{"formula": "PbCl2-type BaBrCl", "sg": "Pnma, no. 62", "case": "(001) facet, Cl-terminated, with Ba beneath", "xc": "r2SCAN+rVV10", "empty surface states below conduction bottom [eV]": 0.12, "tensile surface stress averaged over directions [N/m]": -0.2}
{"formula": "MnFeO(BO₃)", "sg": "Pnma, no. 62", "case": "(010) facet, terminated by a half layer of MnFeO(BO3), with MnFeO(BO3) beneath", "xc": "r2SCAN+U", "empty surface states below conduction bottom [eV]": 0.47, "tensile surface stress averaged over directions [N/m]": 1.9}
{"formula": "chalcopyrite ZnSiP₂", "sg": "I4̄2d, no. 122", "case": "(101) facet, terminated by a half layer of P, with Zn beneath", "xc": "r2SCAN", "empty surface states below conduction bottom [eV]": 0.32, "tensile surface stress averaged over directions [N/m]": 2.8}
{"formula": "Cu₂Mg₇O₉", "sg": "P1̄, no. 2", "case": "(023) facet, Cu₂Mg₇O₉-terminated, with Cu₂Mg₇O₉ beneath", "xc": "r2SCAN", "empty surface states below conduction bottom [eV]": 0.67, "tensile surface stress averaged over directions [N/m]": 4.7}
{"formula": "tetragonal YOF", "case": "(100) facet, YOF-terminated, with YOF beneath", "xc": "r2SCAN", "empty surface states below conduction bottom [eV]": 0.88, "tensile surface stress averaged over directions [N/m]": 0.2}
{"formula": "CaAlSiN₃", "sg": "P2₁, no. 4", "case": "(100) facet, AlN-terminated, with Ca beneath", "xc": "r2SCAN", "empty surface states below conduction bottom [eV]": 0.94, "tensile surface stress averaged over directions [N/m]": 1.9}
{"formula": "Ag₂Pd(NO₂)₄", "sg": "P2₁/c, no. 14", "case": "(010) facet, Ag-terminated, with O (out of NO₂), O, NO (out of NO₂), N, O and Pd beneath", "xc": "r2SCAN", "empty surface states below conduction bottom [eV]": 0.35, "tensile surface stress averaged over directions [N/m]": -0.3}
{"formula": "pyrite-type MgTe2", "sg": "Pa-3", "case": "(210) surface, ending in half a plane of Mg over Te", "xc": "r2SCAN+rVV10", "empty surface states below conduction bottom [eV]": 0.13, "tensile surface stress averaged over directions [N/m]": 0.4}
{"formula": "EuCuTeF", "sg": "P4/nmm, no. 129", "case": "(100) facet, EuCuTeF-terminated, with EuCuTeF beneath", "xc": "r2SCAN", "empty surface states below conduction bottom [eV]": 0.29, "tensile surface stress averaged over directions [N/m]": 0.1}
{"formula": "Mg6SeS5", "sg": "C2/m", "case": "(10-1) surface, ending in Mg6SeS5 over Mg6SeS5", "xc": "r2SCAN", "empty surface states below conduction bottom [eV]": 0.14, "tensile surface stress averaged over directions [N/m]": 1.7}
{"formula": "BaPr2NiO5", "sg": "Immm", "case": "(011) surface, ending in half a plane of Ba over O", "xc": "r2SCAN+U", "remark": "4f levels left out", "empty surface states below conduction bottom [eV]": 0.25, "tensile surface stress averaged over directions [N/m]": 0.6}
{"formula": "Ca₃Cu₂Zn₂P₄", "sg": "P3̄m1, no. 164", "case": "(011̄3) facet, Zn-terminated, with P beneath", "xc": "r2SCAN", "empty surface states below conduction bottom [eV]": 0.17, "tensile surface stress averaged over directions [N/m]": 0.1}
{"formula": "AgCuInF6", "sg": "C2/c", "case": "(110) surface, ending in CuF2 (out of CuInF3) over F, InF (out of CuInF3) and Ag2F4", "xc": "r2SCAN", "empty surface states below conduction bottom [eV]": 0.72, "tensile surface stress averaged over directions [N/m]": -0.1}
{"formula": "LiSrN", "sg": "P4₂/mmc, no. 131", "case": "(101) facet, terminated by a half layer of Li, with Sr beneath", "xc": "r2SCAN", "empty surface states below conduction bottom [eV]": 0.52, "tensile surface stress averaged over directions [N/m]": 1.5}
{"formula": "GaAlSb₂", "sg": "I4̄2d, no. 122", "case": "(001) facet, terminated by a half layer of Sb, with GaAl beneath", "xc": "r2SCAN+rVV10", "empty surface states below conduction bottom [eV]": 0.26, "tensile surface stress averaged over directions [N/m]": 1.2}
{"formula": "Ga₃BN₄", "sg": "Cm, no. 8", "case": "(010) facet, Ga₃BN₄-terminated, with Ga₃BN₄ beneath", "xc": "r2SCAN", "empty surface states below conduction bottom [eV]": 0.43, "tensile surface stress averaged over directions [N/m]": -0.4}